DFT results

Within rev-vdW-DF2//r²SCAN+rVV10, the reaction O-H* + Y(MeCp)3 → O-Y(MeCp)2* + MeCpH (Y(MeCp)3 = tris(methylcyclopentadienyl)yttrium) at a full inhibitor layer of butanethiol (bound by BuSH + OH* → C4H9S* + H2O; 3.3 per nm²) on amorphous HfO2 with 6.7×10¹⁴ OH/cm² (1.19 nm² periodic slab model) (remark: not checked against measurements; a spectator ligand has slipped on or left its metal; a surface atom is drawn up, over an unknown barrier; an unconfirmed saddle; crowded by its periodic images; one patch of a glass that a learned potential made) is found to have a surface reaction barrier starting from the adsorbed state of 2.17 eV.
Within rev-vdW-DF2//r²SCAN+rVV10, the reaction Cl* + MoOCl4 → MoOCl5* (bound by one of its O in the place of that Cl) on Cl-terminated α-cristobalite SiO2(101) (4.9 Cl/nm²) (1.63 nm² periodic slab model) (remark: r2SCAN+rVV10 missed its lab check on barriers) is found to have a surface reaction barrier starting from the adsorbed state of 1.33 eV and a ΔE‡ relative to the separated reactants of 0.92 eV.
The reaction [C8H17O3P]H* + MoCl5 → [C8H17O3P]MoCl4* + HCl at a full inhibitor layer of octylphosphonic acid (bound by OctPO3H2 → PC8H18O3* + ½ H2; 5.9 per nm²) on bare Mo(110) (1.54 nm² cell) was studied in optB88-vdW//r²SCAN+rVV10 (remark: not checked against measurements; from a constrained structure, not a true saddle; the adsorbed precursor is ionized, so this holds only at about one per cell), where its surface reaction barrier starting from the adsorbed state equals 8.28 eV.
Within optB88-vdW//r²SCAN+rVV10, the reaction Si-H* + GeCl4 → Si-GeCl3* + HCl on H-terminated Si(110) (one H per top-layer Si atom) (1.25 nm² periodic slab model) (remark: r2SCAN+rVV10 missed its lab check on barriers) is found to have a surface reaction barrier starting from the adsorbed state of 2.20 eV and a ΔE‡ relative to the separated reactants of 1.76 eV.
Within r²SCAN+rVV10, the reaction [C5H4N]* + Mo(cht)(CO)3 → [C5H4N]Mo(cht)(CO)2* + CO (Mo(cht)(CO)3 = tricarbonyl(cycloheptatriene)molybdenum) at a full inhibitor layer of pyridine (bound by pyridine → C5H4N* + ½ H2; 4.5 per nm²) on bare TiN(100) slab (1.78 nm² periodic slab model) (remark: not checked against measurements; from a constrained structure, not a true saddle; its electronic state is in doubt) is found to have a surface reaction barrier starting from the adsorbed state of 5.66 eV.
Within rev-vdW-DF2//r²SCAN+rVV10, the reaction MoCl5 → MoCl4* + Cl* on clean (100) facet of Cu (1.01 nm² periodic slab model) (remark: r2SCAN+rVV10 missed its lab check on barriers; the saddle may be that of another motion) is found to have a surface reaction barrier starting from the adsorbed state of 0.22 eV and a ΔE‡ relative to the separated reactants of -2.96 eV.
Within r²SCAN+rVV10, the reaction N-H* + MoCl5 → N-MoCl4* + HCl at a full inhibitor layer of butyltrihydroxysilane (bound by Si(nBu)(OH)3 + NH2* → SiC4H11O3* + NH3; 3.4 per nm²) on amorphous Si3N4 with 4.3 NH2 and 4.3 NH per nm² (1.16 nm² cell) (remark: not checked against measurements; a higher saddle may lie on the way; from a constrained structure, not a true saddle; its edge-sharing tetrahedra may be unusually reactive; its electronic state is in doubt; one patch of a glass that a learned potential made; the slab has a lower form) is found to have a surface reaction barrier starting from the adsorbed state of 2.74 eV.
Within rev-vdW-DF2//r²SCAN+rVV10, the reaction HfCl4 → HfCl4* (between the inhibitors) at a full inhibitor layer of ethanol (bound by EtOH → C2H5O* + ½ H2; 5.7 per nm²) on clean (0001) facet of Ru (1.57 nm² periodic slab model) (remark: not checked against measurements; the inhibitors move aside, over an unknown barrier; the top may be a constrained point on the way into the layer) is found to have a surface reaction barrier starting from the adsorbed state of 0.28 eV.
The reaction Ru(tmm)(CO)3 → C7H5O3Ru* + H* (by C-H scission; Ru(tmm)(CO)3 = tricarbonyl(trimethylenemethane)ruthenium) at a full inhibitor layer of acetylacetone (enol) (bound by Hacac → C5H7O2* + ½ H2; 2.7 per nm²) on bare W(110) (1.48 nm² cell) was studied in r²SCAN+rVV10 (remark: not checked against measurements; an unconfirmed saddle; the top may be a constrained point on the way into the layer), where its surface reaction barrier starting from the adsorbed state equals 2.56 eV.